Compound	Space group	System	Functional	Remark	Result
Sr2Rh3Pt	R-3m, rhombohedral	Rh_Pt^{0}, 24-atom host supercell, chemical potentials taken from the elemental phases	HSE06 hybrid DFT	doubtful: it includes the strain energy of another functional's geometry	defect formation energy 1.14 eV
CaSb2F12	C2	sheet, 1 layer	HSE06+D3(BJ)	-	theoretical smallest direct gap 7.530 eV
CuFeSb	P4/nmm, tetragonal	-	DFT (PBEsol)	-	density of states within about 0.2 eV of the Fermi level 0.535 states/eV per atom; spin polarisation near the Fermi level -14.13 %; shear modulus (Hill average) 50.67 GPa; Young's modulus (Hill average) 132.9 GPa; elastic constant C11 169.5 GPa; elastic constant C12 101.2 GPa
Ba2LiAg3In4	P-4m2, tetragonal	-	PET-OMat-S (machine-learned potential)	-	volume 28.0 Å³/atom
Zr6AuAg	I4/mmm	(100) surface, 11.2 Å film	HSE06 hybrid DFT	doubtful: it includes the strain energy of another functional's geometry	surface energy 1.69 J/m2
PtNi4CuAl6	P4mm, tetragonal	Pt_Al^{0} (next to 6 Al, 2 Cu and 6 Ni), 24-atom host supercell, chemical potentials taken from the elemental phases	DFT (PBEsol)	-	defect formation energy 0.27 eV
Fe2Pd5	C2/c	(001) surface, 10.5 Å film	DFT (PBEsol)	-	work function 4.70 eV
V5RhSi2	P-4m2, tetragonal	Ru_Rh, substituted fraction x = 1/4	AM05	-	density of states within about 0.4 eV of the Fermi level 0.667 states/eV per atom